Simulation summary

Task: estimate the HISS+SOC result for the (001) Sc₄BBi₂ surface (#139) (15.0 Å slab).
Answer: work function 2.74 eV

Task: estimate the DFT-PBEsol result for the (100) NpFe₂Si₂ surface (#139) (7.8 Å slab) (remark: doubtful).
Answer: work function 4.29 eV

Task: estimate the DFT (r2SCAN) result for the (110) NbCoCuIn surface (#216) (10.8 Å slab).
Answer: work function 4.50 eV

Task: estimate the DFT-PBEsol result for the (010) Sc₆Te₃SeS₂ surface (#12) (11.6 Å slab).
Answer: work function 3.22 eV

Q: What does DFT-PBEsol give for the (110) Ti₃NbFe₂ surface (#123) (8.3 Å slab)?
A: The work function is 4.36 eV.

Task: estimate the DFT-PBEsol result for the (001) ScFeGe surface (#139) (12.5 Å slab).
Answer: work function 3.66 eV

Task: estimate the DFT-PBEsol result for a thin film exposing the (11-20) face of TiAuAl (roughly 9 angstroms thick).
Answer: work function 4.67 eV

Q: What does r2SCAN+SOC give for the (110) ordered Mg₀.₅Zn₀.₅La surface (#123) (5.3 Å slab)?
A: The work function is 2.86 eV.

Task: estimate the hybrid DFT (HSE06) result for the (100) Sc₅SiSe₄ surface (#87) (8.6 Å slab) (remark: doubtful).
Answer: work function 2.98 eV

Q: What does hybrid DFT (HSE06) give for the (110) YSc₈ surface (#139) (13.8 Å slab)?
A: The work function is 2.79 eV.

Q: What does DFT (r2SCAN) give for the (10-10) Mg₂Si surface (#189) (18.2 Å slab)?
A: The work function is 3.67 eV.

Q: What does DFT (r2SCAN) give for the (100) K₂PdS₂ surface (#71) (5.4 Å slab) (remark: doubtful)?
A: The work function is 2.71 eV.